Compound, System, Method, Remark, Forward-barrier shift from zero-point motion with hydrogen [eV], Zero-point correction to the forward migration or reaction barrier for ²H [eV], "ΔE_ZPE,rev (H) [eV]", ZPE correction to the reverse activation energy (D) [eV], "Reaction ZPE change, products minus reactants, with ¹H [eV]", ZPE correction to the reaction energy (D) [eV]
"threefold-coordinated Ga with a dangling bond, bonded to two As and one O, near the interface of Al2O3 on the cation-terminated In0.5Ga0.5As(001) surface", "0.5 Å into the In0.5Ga0.5As from interface 1, the upper cation-terminated (001) face of In0.5Ga0.5As against Al2O3, total charge +1, reaction: Ga-H + H in a bond of the channel → bare Ga + H2", DFT-r2SCAN, one path at one site in one model; the bonds that change differ from those named; the reactants have a lower arrangement; the products have a lower arrangement; only H's modes are counted; not checked against measurements, -0.047, -0.033, -0.024, -0.017, -0.022, -0.016
a regular O atom near the interface of amorphous SiO2 on amorphous InGaZnO4 (model 2), "0.5 Å into the amorphous SiO2 from interface 2, total charge +1, reaction: O-H → H on another O, sought towards the channel's middle", DFT-r2SCAN, "one path at one site in one model; the start is hardly a minimum; only H's modes are counted, with one too many at the saddle; not checked against measurements", -0.032, -0.023, -0.051, -0.036, 0.019, 0.013
SiO2/Si0.5Ge0.5(001) strained to Si, "Si dangling bond (backed by two Si and one Ge, a model of the Pb1 centre) near the interface, 1.0 Å into the Si0.5Ge0.5 from interface 1, total charge +1, reaction: Si-H + H in a bond of the channel → bare Si + H2", DFT-r2SCAN, one path at one site in one model; the reactants have a lower arrangement; only H's modes are counted; the same calculation in HSE06 missed its lab check, -0.070, -0.050, 0.010, 0.007, -0.080, -0.057
Si4O5N2 on Si(001), "Si dangling bond (backed by three Si, a model of the Pb1 centre) near the interface, 1.0 Å into the Si from interface 2, total charge -1, reaction: Si-H → bare Si + H in a nearby bond", DFT-r2SCAN, "one path at one site in one model; the products have a lower arrangement; a carrier stays in the bands, so the reacting atoms have another charge; only H's modes are counted, with one too many at the saddle; the same calculation in HSE06 missed its lab check", -0.060, -0.042, -0.065, -0.046, 0.005, 0.004
"near-interfacial V_O in an amorphous HfO2/InGaZn4O7 bilayer, both layers amorphous", "5.5 Å into the amorphous HfO2 from interface 2, total charge 0, reaction: the O vacancy + H2 → 2 H on its cations", DFT-r2SCAN, "one path at one site in one model; a route with other bond changes is lower; the H2 is bound to the site; only H's modes are counted, with one too many at the saddle; not checked against measurements", -0.143, -0.101, -0.151, -0.107, 0.008, 0.006
dangling bond on a Si atom bound to one other Si and two O atoms in the vicinity of the SiO2 interface on (110) Si0.75Ge0.25 pseudomorphic to Si, "1.4 Å into the amorphous SiO2 from interface 1, total charge 0, reaction: Si-H + H2O → Si-OH + H2", DFT-r2SCAN, one path at one site in one model; the products have a lower arrangement; only H's modes are counted; not checked against measurements, -0.167, -0.118, -0.013, -0.009, -0.154, -0.109
"N dangling bond bonded to two Si, close to the interface of Si3N4 on (001) Si", "4.4 Å into the amorphous Si3N4 from interface 1, total charge 0, reaction: N• + H2 → N-H + H", DFT-r2SCAN, one path at one site in one model; the products have a lower arrangement; only H's modes are counted; not checked against measurements, -0.133, -0.094, -0.075, -0.053, -0.058, -0.041
"near-interfacial V_O in an amorphous La2O3/SiO2 bilayer, both layers amorphous", "6.1 Å into the amorphous La2O3 from interface 1, total charge +1, reaction: H in the O vacancy → the vacancy + H on a nearby anion", DFT-r2SCAN, one path at one site in one model; a lower spin state wasn't relaxed; only H's modes are counted; not checked against measurements, -0.018, -0.013, -0.175, -0.124, 0.157, 0.111
an O vacancy near the interface of amorphous HfO2 on amorphous In2O3, "0.7 Å into the amorphous HfO2 from interface 2, total charge 0, reaction: the O vacancy + H2 → 2 H on its cations", DFT-r2SCAN, "one path at one site in one model; the H2 is bound to the site; more than one step, with one saddle converged; only H's modes are counted; not checked against measurements", -0.122, -0.086, -0.080, -0.056, -0.042, -0.030
normal O site near the interface of an amorphous HfO2 film on amorphous In3GaZn2O8, "3.9 Å into the amorphous In3GaZn2O8 from interface 2, total charge +1, reaction: O-H → H on another O, sought towards the channel's middle", DFT-r2SCAN, one path at one site in one model; the products have a lower arrangement; only H's modes are counted; not checked against measurements, -0.141, -0.099, -0.150, -0.106, 0.009, 0.007
Si dangling bond bonded to two O atoms and one Si atom near the interface between SiO2 and Si(111), "1.4 Å into the amorphous SiO2 from interface 1, total charge 0, reaction: Si• + H2 → Si-H + H", DFT-r2SCAN, "one path at one site in one model; the released atom ends up bonded, not free; an end point may not be fully relaxed; more than one step, with one saddle converged; only H's modes are counted; the same calculation in HSE06 missed its lab check", -0.082, -0.058, -0.167, -0.118, 0.085, 0.060
"near-interfacial V_O in an amorphous Al2O3/InGa3Zn2O8 bilayer, both layers amorphous", "1.2 Å into the amorphous Al2O3 from interface 1, total charge 0, reaction: the O vacancy + H2 → 2 H on its cations", DFT-r2SCAN, one path at one site in one model; the products have a lower arrangement; only H's modes are counted; not checked against measurements, -0.020, -0.014, -0.034, -0.024, 0.014, 0.010
regular bond between two germanium atoms near the Ge(001)/GeO2 interface, "1.1 Å into the Ge from interface 1, total charge 0, reaction: Ge-Ge + H2 → Ge-H + H-Ge", DFT-r2SCAN, one path at one site in one model; the reactants have a lower arrangement; only H's modes are counted; not checked against measurements, -0.092, -0.065, -0.120, -0.085, 0.028, 0.020
Si2N2O on (001) silicon, "Si dangling bond (backed by three Si, a centre of the Pb family) near the interface, 0.8 Å into the Si from interface 1, total charge -1, reaction: Si-H + H in a bond of the channel → bare Si + H2", DFT-r2SCAN, one path at one site in one model; the bonds that change differ from those named; only H's modes are counted; the same calculation in HSE06 missed its lab check, -0.101, -0.072, -0.108, -0.077, 0.007, 0.005
a Ga dangling bond (backed by three N) near the interface of SiO2 on the polar faces of GaN, "0.7 Å into the GaN from interface 1, the Ga face, (0001), of GaN against SiO2, total charge 0, reaction: among the atoms of Ga• + HF, a step that breaks N-Ga, Ga-F and O-H and forms Ga-H, Ga-F and Ga-O", DFT-r2SCAN, "one path at one site in one model; a more direct path may be much lower; more than one step, with one saddle converged; only H's modes are counted, with one too many at the saddle; not checked against measurements", -0.212, -0.150, -0.108, -0.076, -0.104, -0.074
DB_Si (Ge2Si back-bond configuration) near the Si0.75Ge0.25(001)/SiO2/HfO2 interface (Si0.75Ge0.25 at the in-plane lattice constant of Si), "0.6 Å into the Si0.75Ge0.25 from interface 4, the lower (001) face of Si0.75Ge0.25 against SiO2, total charge 0, reaction: Si• + NH3 → Si-NH2 + H", DFT-r2SCAN, "one path at one site in one model; the bonds that change differ from those named; the released atom ends up bonded, not free; only H's modes are counted; not checked against measurements", -0.237, -0.167, -0.061, -0.043, -0.176, -0.124